First-principles data

V-Fe compound VFe₄ [I4/m]
functional: r2SCAN
elastic stiffness constant C16: 12.7 GPa

FeIrO₄ (iron iridium oxide) [I4₁md]
functional: r2SCAN+U
elastic stiffness constant C11: 437 GPa
elastic stiffness constant C12: 49.5 GPa
elastic stiffness constant C13: 169 GPa
elastic stiffness constant C33: 388 GPa
elastic stiffness constant C44: 108 GPa
elastic stiffness constant C66: 27.4 GPa

BaPtIrO₆ (barium platinum iridium oxide) [P312]
functional: r2SCAN
elastic stiffness constant C11: 182 GPa
elastic stiffness constant C12: 106 GPa
elastic stiffness constant C13: 65.5 GPa
elastic stiffness constant C33: 111 GPa
elastic stiffness constant C44: 34.4 GPa
elastic stiffness constant C15: -12.4 GPa

Y-Sc-Zr compound YSc₂Zr [C2/m]
functional: r2SCAN
elastic stiffness constant C44: 20.2 GPa
elastic stiffness constant C55: 31.7 GPa
elastic stiffness constant C66: 32.1 GPa
elastic stiffness constant C15: 6.5 GPa
elastic stiffness constant C25: -5.1 GPa
elastic stiffness constant C35: -4.9 GPa

Ca-Ag-In compound Ca₃AgIn₂ [Cmmm]
functional: r2SCAN
elastic stiffness constant C11: 72.7 GPa
elastic stiffness constant C12: 10.9 GPa
elastic stiffness constant C13: 33.6 GPa
elastic stiffness constant C22: 75.7 GPa
elastic stiffness constant C23: 30.6 GPa
elastic stiffness constant C33: 51.3 GPa

Na₅NpO₆ (sodium neptunium oxide) [C2/m]
functional: r2SCAN
elastic stiffness constant C11: 113 GPa
elastic stiffness constant C12: 37.8 GPa
elastic stiffness constant C13: 30.0 GPa
elastic stiffness constant C22: 121 GPa
elastic stiffness constant C23: 27.6 GPa
elastic stiffness constant C33: 119 GPa

Tb₂RuGe₂ (terbium ruthenium germanide) [C2/m]
functional: r2SCAN
elastic stiffness constant C46: -2.3 GPa

Ba₂ScWO₆ (barium scandium tungsten oxide) [R-3m]
functional: r2SCAN+U
elastic stiffness constant C11: 296 GPa
elastic stiffness constant C12: 100 GPa
elastic stiffness constant C13: 99.8 GPa
elastic stiffness constant C33: 275 GPa
elastic stiffness constant C44: 25.5 GPa
elastic stiffness constant C14: 12.1 GPa

SnTaV₂O₈ (tin tantalum vanadium oxide) [Cmmm]
functional: r2SCAN+U
elastic stiffness constant C11: 502 GPa
elastic stiffness constant C12: 29.0 GPa
elastic stiffness constant C13: 152 GPa
elastic stiffness constant C22: 439 GPa
elastic stiffness constant C23: 186 GPa
elastic stiffness constant C33: 468 GPa

C12H8CoN2O6 [C2/c]
functional: r2SCAN+rVV10
elastic stiffness constant C44: 11.1 GPa
elastic stiffness constant C55: 15.5 GPa
elastic stiffness constant C66: 6.2 GPa
elastic stiffness constant C15: -5.9 GPa
elastic stiffness constant C25: 5.8 GPa
elastic stiffness constant C35: -5.2 GPa

ordered LaIn₀.₂Al₀.₈ [P4/mmm]
functional: r2SCAN
elastic stiffness constant C11: 68.8 GPa
elastic stiffness constant C12: 40.7 GPa
elastic stiffness constant C13: 43.5 GPa
elastic stiffness constant C33: 67.4 GPa
elastic stiffness constant C44: 48.9 GPa
elastic stiffness constant C66: 50.1 GPa

Ba-Ga-Al compound BaGa₄Al₃ [P4/mmm]
functional: r2SCAN
elastic stiffness constant C11: 91.4 GPa
elastic stiffness constant C12: 48.4 GPa
elastic stiffness constant C13: 28.9 GPa
elastic stiffness constant C33: 133 GPa
elastic stiffness constant C44: 49.4 GPa
elastic stiffness constant C66: 23.7 GPa

C₁₃H₁₆F₃NO [P-1]
functional: r2SCAN+rVV10
elastic stiffness constant C24: -2.6 GPa
elastic stiffness constant C25: -1.3 GPa
elastic stiffness constant C26: -1.0 GPa
elastic stiffness constant C34: -2.0 GPa
elastic stiffness constant C35: -1.8 GPa
elastic stiffness constant C36: -0.1 GPa

Mg-Pt-Cu compound MgPtCu₄ [F-43m]
functional: r2SCAN
elastic stiffness constant C11: 216 GPa
elastic stiffness constant C12: 117 GPa
elastic stiffness constant C44: 61.5 GPa

NdNi₄Si (neodymium nickel silicide) [Cmmm]
functional: r2SCAN
elastic stiffness constant C11: 237 GPa
elastic stiffness constant C12: 95.8 GPa
elastic stiffness constant C13: 115 GPa
elastic stiffness constant C22: 256 GPa
elastic stiffness constant C23: 120 GPa
elastic stiffness constant C33: 289 GPa

KGaH₃BP₂O₁₀ [C2/c]
functional: r2SCAN
elastic stiffness constant C44: 51.5 GPa
elastic stiffness constant C55: 40.6 GPa
elastic stiffness constant C66: 41.1 GPa
elastic stiffness constant C15: -1.5 GPa
elastic stiffness constant C25: -21.5 GPa
elastic stiffness constant C35: -17.5 GPa

TlIn₅Se₇ (thallium indium selenide) [P2₁/m]
functional: r2SCAN+rVV10
elastic stiffness constant C11: 74.0 GPa
elastic stiffness constant C12: 28.1 GPa
elastic stiffness constant C13: 28.6 GPa
elastic stiffness constant C22: 83.6 GPa
elastic stiffness constant C23: 29.2 GPa
elastic stiffness constant C33: 57.4 GPa

Mn-Ga compound MnGa₁₂ [Im-3m]
functional: r2SCAN
elastic stiffness constant C11: 133 GPa
elastic stiffness constant C12: 34.2 GPa
elastic stiffness constant C44: 37.4 GPa

CaFeO(AsO₄) [P2₁2₁2₁]
functional: r2SCAN+U
elastic stiffness constant C11: 183 GPa
elastic stiffness constant C12: 41.7 GPa
elastic stiffness constant C13: 62.6 GPa
elastic stiffness constant C22: 92.2 GPa
elastic stiffness constant C23: 40.9 GPa
elastic stiffness constant C33: 196 GPa

MnTa₂F₁₂ (manganese tantalum fluoride) [P-1]
functional: r2SCAN+U+rVV10
elastic stiffness constant C11: 35.3 GPa
elastic stiffness constant C12: 11.3 GPa
elastic stiffness constant C13: 11.9 GPa
elastic stiffness constant C22: 49.6 GPa
elastic stiffness constant C23: 18.1 GPa
elastic stiffness constant C33: 36.7 GPa

CdCON₂H₄Cl₂ [P-1]
functional: r2SCAN+rVV10
elastic stiffness constant C24: -5.1 GPa
elastic stiffness constant C25: -4.9 GPa
elastic stiffness constant C26: -3.5 GPa
elastic stiffness constant C34: -9.6 GPa
elastic stiffness constant C35: -8.6 GPa
elastic stiffness constant C36: 4.6 GPa

RbNbO(P₂O₇) [P2₁/c]
functional: r2SCAN
elastic stiffness constant C46: 1.7 GPa

Ag₃SbS₄ [Pmn2₁]
functional: r2SCAN
elastic stiffness constant C44: 10.1 GPa
elastic stiffness constant C55: 10.8 GPa
elastic stiffness constant C66: 9.9 GPa

Ta₄VB₆ (tantalum vanadium boride) [Cmmm]
functional: r2SCAN
elastic stiffness constant C44: 237 GPa
elastic stiffness constant C55: 257 GPa
elastic stiffness constant C66: 219 GPa

Sc₂O₃ (scandium oxide) [R-3]
functional: r2SCAN
elastic stiffness constant C11: 333 GPa
elastic stiffness constant C12: 125 GPa
elastic stiffness constant C13: 73.8 GPa
elastic stiffness constant C33: 211 GPa
elastic stiffness constant C44: 70.4 GPa
elastic stiffness constant C14: 6.1 GPa

TiVMn₂As₄ (titanium vanadium manganese arsenide) [P2/m]
functional: r2SCAN
elastic stiffness constant C11: 139 GPa
elastic stiffness constant C12: 61.5 GPa
elastic stiffness constant C13: 53.8 GPa
elastic stiffness constant C22: 154 GPa
elastic stiffness constant C23: 60.4 GPa
elastic stiffness constant C33: 134 GPa

Hg2CdTe2S [Cmc21]
functional: r2SCAN+rVV10
elastic stiffness constant C44: 11.4 GPa
elastic stiffness constant C55: 10.8 GPa
elastic stiffness constant C66: 12.7 GPa

Fe-Co-Ni compound Fe₃Co₃Ni₂ [Immm]
functional: r2SCAN
elastic stiffness constant C11: 258 GPa
elastic stiffness constant C12: 175 GPa
elastic stiffness constant C13: 184 GPa
elastic stiffness constant C22: 344 GPa
elastic stiffness constant C23: 60.7 GPa
elastic stiffness constant C33: 365 GPa

AgCuS6 [C2/m]
functional: r2SCAN+rVV10
elastic stiffness constant C44: 4.0 GPa
elastic stiffness constant C55: 12.2 GPa
elastic stiffness constant C66: 12.1 GPa
elastic stiffness constant C15: -2.9 GPa
elastic stiffness constant C25: 2.5 GPa
elastic stiffness constant C35: -3.6 GPa

Sc₃RuRh₂Si₃ (scandium ruthenium rhodium silicide) [Amm2]
functional: r2SCAN
elastic stiffness constant C44: 99.8 GPa
elastic stiffness constant C55: 111 GPa
elastic stiffness constant C66: 110 GPa

La₆Sb₃AsSe₂ [C2/m]
functional: r2SCAN+rVV10
elastic stiffness constant C11: 148 GPa
elastic stiffness constant C12: 22.1 GPa
elastic stiffness constant C13: 24.4 GPa
elastic stiffness constant C22: 112 GPa
elastic stiffness constant C23: 62.2 GPa
elastic stiffness constant C33: 108 GPa

NaNbCl₆ (sodium niobium chloride) [P2₁/c]
functional: r2SCAN+rVV10
elastic stiffness constant C11: 23.0 GPa
elastic stiffness constant C12: 9.0 GPa
elastic stiffness constant C13: 9.8 GPa
elastic stiffness constant C22: 27.3 GPa
elastic stiffness constant C23: 10.4 GPa
elastic stiffness constant C33: 22.8 GPa